{"compound": "YNiO3", "space_group": "Pnma", "system": "(112) surface", "method": "r2SCAN", "γ_surf [J m-2]": 1.5}
{"compound": "Ho3O4I", "space_group": "Cmcm", "method": "r2SCAN", "remark": "without LO-TO splitting", "ω_max(Γ) [cm^-1]": 582}
{"compound": "ordered CuIn₀.₅Al₀.₅Se₀.₅S₁.₅", "space_group": "P1", "method": "r2SCAN", "largest principal value of the r2SCAN BTE lattice thermal conductivity tensor at 300 K [W/(m·K)]": 5.90}
{"compound": "platinum silicide (Pt₂Si₃)", "space_group": "P6₃/mmc", "system": "(101̄0) surface plane", "method": "r2SCAN", "WF [eV]": 4.9}
{"compound": "magnesium aluminum oxide (MgAl₂O₄)", "space_group": "P2₁/m", "expt.": "MgAl2O4 (spinel, Fd-3m): thermal conductivity 0.15 W/(cm K) (single crystal, 298 K)", "method": "r2SCAN", "a-axis lattice thermal conductivity at 300 K (r2SCAN, phonon BTE) [W/(m·K)]": 11.07, "b-axis lattice thermal conductivity at 300 K from the Boltzmann transport equation with r2SCAN [W/(m·K)]": 4.79, "lattice thermal conductivity κ_L in the c direction at 300 K from the phonon BTE with the r2SCAN functional [W/(m·K)]": 5.60, "mean free path above which phonons carry half of the heat at 300 K (Boltzmann transport, r²SCAN) [nm]": 18.6, "κ_L (avg., isotopically pure, 300 K, r2SCAN-BTE) [W/(m·K)]": 7.19, "Γ_4ph/Γ_total of heat-carrying phonons at 300 K (r2SCAN, BTE) [%]": 12.1}
{"compound": "magnesium cobalt chromium sulfide (Mg₂CoCr₃S₈)", "space_group": "R3̄m", "method": "Boltzmann equation in r2SCAN", "relative coherence contribution to the lattice thermal conductivity at 300 K (BTE, r2SCAN) [%]": 1.04, "mean ratio of phonon line width to phonon frequency at 300 K (DFT-BTE, r2SCAN) [%]": 0.44}
{"compound": "calcium gallium germanide (CaGaGe)", "space_group": "P6₃/mmc", "method": "phonons alone in r2SCAN, at 300 K", "electronic mean free path ℓ at T = 300 K from r²SCAN, with any spin–orbit coupling correction included [nm]": 6.4, "r2SCAN electron-phonon resistivity at 300 K, SOC-corrected where applicable [μΩ·cm]": 108.60}
{"compound": "spinel ZnGa₂O₄", "system": "(3 1 0) surface plane", "method": "r2SCAN", "remark": "may be polar", "γ_surf [J m-2]": 1.6}
{"compound": "orthorhombic GdInO₃", "system": "temperature: 300", "method": "r2SCAN", "remark": "without scattering by spins", "largest principal value of the r2SCAN BTE lattice thermal conductivity tensor at 300 K [W/(m·K)]": 2.04, "κ_L (avg., isotopically pure, 300 K, r2SCAN-BTE) [W/(m·K)]": 1.91, "a-axis lattice thermal conductivity at 300 K (r2SCAN, phonon BTE) [W/(m·K)]": 2.04, "b-axis lattice thermal conductivity at 300 K from the Boltzmann transport equation with r2SCAN [W/(m·K)]": 1.96, "lattice thermal conductivity κ_L in the c direction at 300 K from the phonon BTE with the r2SCAN functional [W/(m·K)]": 1.69}
{"compound": "NiV₂Te₂O₁₀", "space_group": "P1̄", "method": "Boltzmann equation in the hybrid HSE06", "κ_C/(κ_P + κ_C) at 300 K (phonon BTE, HSE06) [%]": 14.46, "average phonon linewidth as a percentage of frequency at 300 K from a BTE calculation at the HSE06 level [%]": 2.84}
{"compound": "nickel rhodium sulfide (Ni₂RhS₄)", "space_group": "Imma", "system": "(0 0 1) surface plane", "method": "r2SCAN+rVV10", "γ_surf [J m-2]": 0.9}
{"compound": "nickel gallium silicide (Ni₆GaSi)", "space_group": "P4/mmm", "method": "r2SCAN", "total magnetic moment per atom [μB/atom]": 0.2}
{"compound": "intermetallic TmMgGa", "space_group": "P6̄2m", "method": "r2SCAN", "principal plasma energy ratio ħω_p,mid/ħω_p,max": 0.66, "integrated solar absorptance A_sol of an optically flat surface [%]": 39, "luminous transmittance in daylight (10 nm film) [%]": 17, "−ε_1/ε_2 at 633 nm": 0.081, "reflectance (633 nm) [%]": 62, "variation of reflectance R with polarisation at 633 nm [points]": 1}
{"compound": "antiperovskite Sc₃InC", "space_group": "Pm3̄m", "method": "r2SCAN", "total magnetic moment per atom [μB/atom]": 0.0}
{"compound": "strontium cadmium zinc oxide (SrCdZn₂O₄)", "space_group": "I4̄2m", "system": "(1 0 2) surface plane", "method": "r2SCAN", "γ_surf [J m-2]": 0.7}
{"compound": "platinum gallium boride (Pt₃GaB)", "space_group": "R32", "method": "r2SCAN", "r2SCAN plasma frequency [eV]": 3.23, "electrical resistivity of a square nanowire 8 nm wide at 300 K (r2SCAN) [μΩ·cm]": 49.4, "phonon contribution to the resistivity at 77 K (Ziman formula, r2SCAN meta-GGA) [μΩ·cm]": 10.70, "electron mean free time in the Drude model at 300 K [fs]": 9.1, "phonon-limited temperature coefficient of resistivity α (r2SCAN, 300 K) [% per K]": 0.357, "r2SCAN electrical resistivity anisotropy ratio (max/min)": 2.05}